Simulation summary

According to HSE06, In2Rb4Te5 (P-1) has a calculated least direct gap of 2.20 eV.
At the r²SCAN level, Ge5Te6 (C2/m) shows a density of 6.08 g/cm³, an energy above competing phases of 71 meV/atom, a cohesive energy of 2.99 eV/atom and a states at Fermi level of 0.48 per eV per atom.
According to r²SCAN, B20 manganese monogermanide has a shear modulus of 58 GPa and a Young's modulus of 138 GPa.
At the r²SCAN level, NbTiN2(10-10) surface (P6_3/mmc) shows a work function of 3.44 eV.
According to r²SCAN+rVV10, HfCu2Te3 (C2/m) has a bulk modulus of 51 GPa.
According to r²SCAN, monoclinic Pt2LaGe2 (P2_1/c) has a magnetic moment of 0.00 μB per atom.
At the r²SCAN+rVV10 level, CdGa4P4S (R3m) shows a formation energy of -0.55 eV per atom.
At the r²SCAN+rVV10 level, MgPbF4 (Cmc2_1) shows a formation energy of -3.22 eV per atom.